Calculated properties

Task: estimate the r2SCAN, intrinsic part, bands filled at 300 K result for YBi12O20 [I23].
Answer: r2SCAN spin Hall conductivity with spin polarization parallel to the spin current 15 ħ/e S/cm and spin Hall conductivity σSH from the r2SCAN meta-GGA 83 ħ/e S/cm

Task: estimate the r2SCAN, intrinsic part, bands filled at 300 K result for TaNiSi [Pnma].
Answer: r2SCAN spin Hall conductivity with spin polarization parallel to the spin current 120 ħ/e S/cm and spin Hall conductivity σSH from the r2SCAN meta-GGA -317 ħ/e S/cm

Q: What does r2SCAN, intrinsic part, bands filled at 300 K give for heazlewoodite-type Ni3Se2?
A: The r2SCAN spin Hall conductivity with spin polarization parallel to the spin current is 43 ħ/e S/cm and the spin Hall conductivity σSH from the r2SCAN meta-GGA is 126 ħ/e S/cm.

Task: estimate the r2SCAN, intrinsic part, bands filled at 300 K result for Bi2InTe4 [R-3m].
Answer: r2SCAN spin Hall conductivity with spin polarization parallel to the spin current 90 ħ/e S/cm and spin Hall conductivity σSH from the r2SCAN meta-GGA 157 ħ/e S/cm

Q: What does r2SCAN, intrinsic part, bands filled at 300 K give for V3GaC2 [P6_3/mmc]?
A: The r2SCAN spin Hall conductivity with spin polarization parallel to the spin current is 52 ħ/e S/cm and the spin Hall conductivity σSH from the r2SCAN meta-GGA is -168 ħ/e S/cm.

Q: What does r2SCAN, intrinsic part, bands filled at 300 K give for Hf3As2 [Pnma]?
A: The r2SCAN spin Hall conductivity with spin polarization parallel to the spin current is 212 ħ/e S/cm and the spin Hall conductivity σSH from the r2SCAN meta-GGA is -548 ħ/e S/cm.

Q: What does r2SCAN, intrinsic part, bands filled at 300 K give for B2 PbSe?
A: The r2SCAN spin Hall conductivity with spin polarization parallel to the spin current is 0 ħ/e S/cm and the spin Hall conductivity σSH from the r2SCAN meta-GGA is -13 ħ/e S/cm.

Task: estimate the r2SCAN, intrinsic part, bands filled at 300 K result for NbSn [P213].
Answer: r2SCAN spin Hall conductivity with spin polarization parallel to the spin current 282 ħ/e S/cm and spin Hall conductivity σSH from the r2SCAN meta-GGA -525 ħ/e S/cm

Q: What does r2SCAN, intrinsic part, bands filled at 300 K give for Zr3TiN4 [R-3m]?
A: The r2SCAN spin Hall conductivity with spin polarization parallel to the spin current is 42 ħ/e S/cm and the spin Hall conductivity σSH from the r2SCAN meta-GGA is -54 ħ/e S/cm.

Task: estimate the r2SCAN, intrinsic part, bands filled at 300 K result for Cu5Sn2Te7 [C2].
Answer: r2SCAN spin Hall conductivity with spin polarization parallel to the spin current 81 ħ/e S/cm and spin Hall conductivity σSH from the r2SCAN meta-GGA 155 ħ/e S/cm

Q: What does r2SCAN, intrinsic part, bands filled at 300 K give for NaNb2O4 [Pbcm] (remark: without its moments)?
A: The r2SCAN spin Hall conductivity with spin polarization parallel to the spin current is 4 ħ/e S/cm and the spin Hall conductivity σSH from the r2SCAN meta-GGA is 5 ħ/e S/cm.

Task: estimate the r2SCAN, intrinsic part, bands filled at 300 K result for Hf4TiC5 [I4/m].
Answer: r2SCAN spin Hall conductivity with spin polarization parallel to the spin current 15 ħ/e S/cm and spin Hall conductivity σSH from the r2SCAN meta-GGA -427 ħ/e S/cm

Q: What does r2SCAN, intrinsic part, bands filled at 300 K give for HfTaSe4 [C2/m]?
A: The r2SCAN spin Hall conductivity with spin polarization parallel to the spin current is 76 ħ/e S/cm and the spin Hall conductivity σSH from the r2SCAN meta-GGA is -38 ħ/e S/cm.

Task: estimate the r2SCAN, intrinsic part, bands filled at 300 K result for ZrGeTe [P4/nmm].
Answer: r2SCAN spin Hall conductivity with spin polarization parallel to the spin current 60 ħ/e S/cm and spin Hall conductivity σSH from the r2SCAN meta-GGA -255 ħ/e S/cm

Task: estimate the r2SCAN, intrinsic part, bands filled at 300 K result for D019 Mg3Cd (remark: two meshes differ by 36).
Answer: r2SCAN spin Hall conductivity with spin polarization parallel to the spin current 22 ħ/e S/cm

Task: estimate the r2SCAN, intrinsic part, bands filled at 300 K result for Ta3Al2C [P4_132].
Answer: r2SCAN spin Hall conductivity with spin polarization parallel to the spin current 0 ħ/e S/cm and spin Hall conductivity σSH from the r2SCAN meta-GGA -330 ħ/e S/cm

Q: What does r2SCAN, intrinsic part, bands filled at 300 K give for Mo3Te4 [R-3]?
A: The r2SCAN spin Hall conductivity with spin polarization parallel to the spin current is 109 ħ/e S/cm and the spin Hall conductivity σSH from the r2SCAN meta-GGA is -215 ħ/e S/cm.

Q: What does r2SCAN, intrinsic part, bands filled at 300 K give for ScNb3C4 [C2/m]?
A: The r2SCAN spin Hall conductivity with spin polarization parallel to the spin current is 91 ħ/e S/cm and the spin Hall conductivity σSH from the r2SCAN meta-GGA is -139 ħ/e S/cm.

Q: What does r2SCAN, intrinsic part, bands filled at 300 K give for Hf2Ge [I4/mcm]?
A: The r2SCAN spin Hall conductivity with spin polarization parallel to the spin current is 94 ħ/e S/cm and the spin Hall conductivity σSH from the r2SCAN meta-GGA is -233 ħ/e S/cm.

Task: estimate the r2SCAN, intrinsic part, bands filled at 300 K result for Hf3CdN [Cmcm].
Answer: r2SCAN spin Hall conductivity with spin polarization parallel to the spin current 76 ħ/e S/cm and spin Hall conductivity σSH from the r2SCAN meta-GGA -58 ħ/e S/cm

Task: estimate the r2SCAN, intrinsic part, bands filled at 300 K result for Pa2Pt [Fmmm].
Answer: r2SCAN spin Hall conductivity with spin polarization parallel to the spin current 441 ħ/e S/cm and spin Hall conductivity σSH from the r2SCAN meta-GGA 332 ħ/e S/cm

Q: What does r2SCAN, intrinsic part, bands filled at 300 K give for Pd2Au2Al [I4/mmm]?
A: The r2SCAN spin Hall conductivity with spin polarization parallel to the spin current is 40 ħ/e S/cm and the spin Hall conductivity σSH from the r2SCAN meta-GGA is 161 ħ/e S/cm.

Q: What does r2SCAN, intrinsic part, bands filled at 300 K give for Ba4Bi3 [I-43d]?
A: The r2SCAN spin Hall conductivity with spin polarization parallel to the spin current is 0 ħ/e S/cm and the spin Hall conductivity σSH from the r2SCAN meta-GGA is 250 ħ/e S/cm.

Q: What does r2SCAN, intrinsic part, bands filled at 300 K give for TiTa5C6 [C2/m]?
A: The r2SCAN spin Hall conductivity with spin polarization parallel to the spin current is 87 ħ/e S/cm and the spin Hall conductivity σSH from the r2SCAN meta-GGA is -253 ħ/e S/cm.